TiW2NbSi4 [Pmm2] by HSE => density of states within about 0.2 eV of the Fermi level 0.343 states/eV per atom
SnGe [P$\bar{3}$m1, No. 164], -0.8% (0001) biaxial strain by GGA-PBEsol => density of states within about 0.2 eV of the Fermi level 0.246 states/eV per atom, mean Fermi velocity 4.776 10⁵ m/s, energy relative to the unstrained cell 1.052 meV/atom, mean in-plane stress, positive in tension -0.746 GPa
CoNiO$_{2}$ [R$\bar{3}$m, No. 166], +2.4% (0001) biaxial strain by r2SCAN-L => density of states within about 0.2 eV of the Fermi level 0.283 states/eV per atom, mean Fermi velocity 3.088 10⁵ m/s, energy relative to the unstrained cell 9.805 meV/atom, mean in-plane stress, positive in tension 7.235 GPa
PdIrBa$_{2}$O$_{6}$ [Fm$\bar{3}$m, No. 225], in the Ba$_{2}$IrNiO$_{6}$ lattice by r²SCAN => density of states within about 0.2 eV of the Fermi level 0.379 states/eV per atom
MgYSn2 [P4/mmm] by HISS => density of states within about 0.2 eV of the Fermi level 0.444 states/eV per atom, mean Fermi velocity 7.227 10⁵ m/s, shear modulus (Hill average) 24.32 GPa, Young's modulus (Hill average) 64.43 GPa, elastic constant C11 77.13 GPa, elastic constant C12 53.08 GPa
BiIn [P4/nmm, No. 129], +1.6% (001) biaxial strain by rev-vdW-DF2 (remark: doubtful) => density of states within about 0.2 eV of the Fermi level 0.327 states/eV per atom, energy relative to the unstrained cell 3.000 meV/atom
In$_{4}$N$_{3}$Sb [Pm, No. 6] by LDA => density of states within about 0.2 eV of the Fermi level 0.169 states/eV per atom
In$_{4}$Te$_{3}$ [R$\bar{3}$m, No. 166] by vdW-DF3-opt1 => density of states within about 0.2 eV of the Fermi level 0.498 states/eV per atom